Calculated properties

formula	symmetry	system	method	remark	result
Au4Ti	I4/m	+0.75% uniaxial strain parallel to [100]	MACE-MPA-0 (machine-learned potential)	without LO-TO splitting	highest Γ-point phonon frequency 178 cm-1
TaLaCa2Se6	R-3	-	r2SCAN	-	computed energy gap 1.03 eV
Mo5V3	P4/mmm	(001) plane strained biaxially by -1.5%	HSE06	-	density of states N(E) averaged over approximately EF ± 0.2 eV 0.435 states/eV per atom; total energy per atom referenced to zero strain 11.23 meV per atom; mean in-plane stress (negative in compression) -8.575 GPa
AlGa3P2Bi2	C2	-	HSE06	-	formation enthalpy -0.25 eV/atom